DFT results

We ran hybrid DFT (HSE06) on S on O's site in HfZrO4 [Pc] (on the O site with 2 Hf + 2 Zr neighbours at a mean 2.19 Å, net spin 1 μB at charge +5 and 0 μB at charge +4, in a metastable form at charge +5) (remark: it has rearranged away from the named sites; one charge is never the lowest (negative U); an unsure charge correction; a lower structure may be missing; such values missed their lab check) and found that its relaxation energy (charge +5, from the geometry of charge +4) is 0.88 eV, its Huang Rhys factor (charge +5, from the geometry of charge +4) is 24, its effective phonon energy (charge +5, along the +5/+4 configuration coordinate) is 28 meV, its relaxation energy (charge +4, from the geometry of charge +5) is 1.13 eV, its Huang Rhys factor (charge +4, from the geometry of charge +5) is 31 and its effective phonon energy (charge +4, along the +5/+4 configuration coordinate) is 31 meV.
When a Ge atom (bonded to 3 Si at 2.38 to 2.41 Å and 1 Ge at 2.43 Å; 4.8 Å from the defect's centre; 6.2 Å into the Si0.75Ge0.25 from the interface) at interstitial H (charge -1; 8.7 Å into the Si0.75Ge0.25 from the interface) in a stack of film of SiO₂ on (001) Si₀.₇₅Ge₀.₂₅ fully strained to Si is calculated with PBEsol ΔSCF on HSE06 geometries (remark: atoms' shifts narrowly missed their lab check; one small model of the interface; the alloy is an ordered stand-in), the core-level Ge 2p binding-energy shift (relative to the mean line inside the Si0.75Ge0.25 without the defect) is -0.30 eV, the initial-state part of the Ge 2p shift (relative to the mean line inside the Si0.75Ge0.25 without the defect) is -0.30 eV and the final-state (screening) part of the Ge 2p shift (relative to the mean line inside the Si0.75Ge0.25 without the defect) is 0.00 eV.
When Si–Si bond cleavage in the SiGe cluster model Si(OH)₃-Si(GeH₃)₃ by HF₂⁻ in aqueous solution (3 additional explicit water molecules, 1 M etchant, associative mechanism) is calculated with r²SCAN-D4/SMD//B3LYP-D4 (remark: this method missed its lab check; the change with temperature is unreliable), the log10 of the Eyring rate per bond in s⁻¹ (80 °C, 1 mol/L of etchant) is 4.2.
We ran RPBE on Mo adatom at a close-packed Ag(100) step (remark: the same calculation in r2SCAN+rVV10 missed its lab check on barriers; the adatom is metastable, as it's lower once it enters or rearranges the surface) and found that its hopping barrier on the upper terrace is 0.441 eV, its hopping barrier along the step's foot is 0.282 eV, its barrier for descending the step by a hop, from its upper edge is 0.612 eV, its Ehrlich-Schwoebel barrier by a hop (descent saddle less terrace saddle) is 0.203 eV, its barrier for descending the step by exchange, from its upper edge is 0.301 eV and its Ehrlich-Schwoebel barrier by exchange (descent saddle less terrace saddle) is -0.108 eV.